Simulation summary

Calculations on Hg substituting for Na in Cs2NaGaF6 (space group R-3m) (1 in 4) with GGA-PBEsol (remark: doubtful: the moment doesn't fit the electron count, so bands are partly filled on this k-mesh) yield a net spin magnetic moment per cell of 0.875 μ_B and a largest on-site spin moment of 0.292 μ_B. Calculations on Cl replacing Se in UOSe (space group P4/nmm, no. 129) (12.5% Cl substitution) with GGA-PBEsol yield a net spin magnetic moment per cell of 16.78 μ_B and a largest on-site spin moment of 1.703 μ_B.